Simulation summary

Bi8Ni8MoY7 (331) surface (F-43m)
functional: r²SCAN
γ_surf: 1.10 J/m^2

VTi4Si3 (301) surface (I4/mcm)
functional: r²SCAN
γ_surf: 2.38 J/m^2

InRb2Ge4As7 (20-1) surface (Cm)
functional: r2SCAN+rVV10
remark: perhaps lowered by a distortion
γ_surf: 0.45 J/m^2

Zr4SiC2 (Cmcm), (023) surface
functional: r2SCAN+rVV10
γ_surf: 2.25 J/m^2

Sn2Cu2Ca (102) surface (P4/nmm)
functional: r²SCAN
γ_surf: 0.84 J/m^2

geikielite (magnesium metatitanate), (0001) surface
functional: r2SCAN+rVV10
γ_surf: 1.40 J/m^2

GaNiHf4 (332) surface (P4/mcc)
functional: r²SCAN
γ_surf: 2.03 J/m^2

stibnite antimony(III) sulfide (301) surface (Pnma)
functional: r2SCAN+rVV10
γ_surf: 0.28 J/m^2

AlFe2 (22-1) surface (C2/m)
functional: r²SCAN
γ_surf: 2.13 J/m^2

Er4C2O (0001) surface (R-3m)
functional: r2SCAN+D4
γ_surf: 0.94 J/m^2

Ba8In8O19 (Cm), (010) surface
functional: r²SCAN
γ_surf: 0.93 J/m^2

SnLa4O8 (110) surface (C2/m)
functional: r2SCAN+U+rVV10
γ_surf: 0.60 J/m^2